When neutral antisite mercury on the tellurium sublattice (Hg_Te) (next to 1 Cd and 3 Hg) in CdHgSeTe (P3m1, #156) (32-atom supercell, elemental reference states) is calculated with MACE-MPA-0 (machine-learned potential), the defect formation energy is 1.48 eV.
We ran SOGGA on a neutral selenium monovacancy (V_Se) (next to 6 In) in In5Ga2Te5Se2 (P1, #1) (42-atom supercell, elemental reference states) (remark: doubtful: it includes the strain energy of another functional's geometry) and found that its defect formation energy is 1.58 eV.
We ran SevenNet-0 (machine-learned potential) on neutral interstitial oxygen (O_i) in Ag12CuIn3 (P4/mmm, #123) (32-atom supercell, elemental reference states) and found that its defect formation energy is -0.52 eV.
When neutral interstitial hydrogen (H_i) in BaHfSe3 (Cmcm, #63) (30-atom supercell, elemental reference states) is calculated with DFT (r2SCAN), the defect formation energy is 1.05 eV.
When a neutral molybdenum monovacancy (V_Mo) (next to 6 S) in Mo3S3Se2Te (P3m1, #156) (36-atom supercell, elemental reference states) is calculated with BEEF-vdW (remark: doubtful: it includes the strain energy of another functional's geometry), the defect formation energy is 6.08 eV.
We ran r²SCAN-L on neutral antisite ruthenium on the aluminum sublattice (Ru_Al) (13-fold site) in RuGa2Al6 (P31m, #157) (27-atom supercell, elemental reference states) (remark: doubtful: it includes the strain energy of another functional's geometry) and found that its defect formation energy is -0.26 eV.
We ran DFT (r2SCAN) on a neutral aluminum monovacancy (V_Al) (next to 10 Al and 2 Ni) in NiAl3 (nickel trialuminide) (Pmmm, #47) (Ni-rich case, periodic cell with 32 atoms) (remark: doubtful) and found that its defect formation energy is -0.03 eV.
When a neutral Al vacancy (next to 2 Al) in Y3CuAl3 (P-1) (28-atom cell, from the pure elements) is calculated with hybrid DFT (HSE06) (remark: doubtful: it includes the strain energy of another functional's geometry), the defect formation energy is 2.14 eV.